Simulation summary

| compound | space group | system | method | remark | result |
|---|---|---|---|---|---|
| calcium titanate-type MgAl2O4 | - | H_O (next to 4 Al), 1 in 40 | DD-r2SCANH | - | calculated widest band gap in the vicinity of the Fermi level 5.324 eV; calculated E_gap (HOMO-LUMO) 3.835 eV; cell spin magnetic moment 1 μB; largest single-site spin moment (m_max) 0.086 μB |
| GeBiSbSe4 | Pm | - | r2SCAN+rVV10 | - | electron effective mass m* 1.01 m_0 |
| WMoIrAg | Pmm2 | - | MACE-MPA-0 (machine-learned potential) | - | bulk modulus B_0 217 GPa |
| La2ZnVO6 (11-20) surface | R-3 | 11.1 Å film | r2SCAN+D3(BJ) | doubtful: the result may have an error that comes from the set-up or the analysis | largest single-site spin moment (m_max) 0.814 μB |